According to r²SCAN on r²SCAN+rVV10 geometries, a C atom (in C3H7Cl2Si; bonded to 3 H and C) of the adsorbed product of the step O-H* + Si(nPr)Cl3 → O-Si(nPr)Cl2* + HCl on hydroxylated monoclinic HfO$_2$($\bar{1}$11) surface (2.3 terminal OH/nm², 2.3 bridging OH/nm²) (surface coverage 0.76 nm⁻²) (remark: the product may have lower forms) has a ground-state Bader charge of C of -0.01 e, a q$_{Bader}$(C) with the core hole (hole charge included) of -1.09 e and a Bader electrons gained by the adsorbate upon core-hole creation (overestimates the charge transfer) of 0.10.
At the r²SCAN with HSE06 band edges level, vanadium at the Zr position in t-zirconium dioxide (remark: a charge may not be stable; such peaks were too low in GaN; this method missed its lab check on levels) shows a luminescence peak if a centre of charge 0 captures a hole radiatively of 1.92 eV.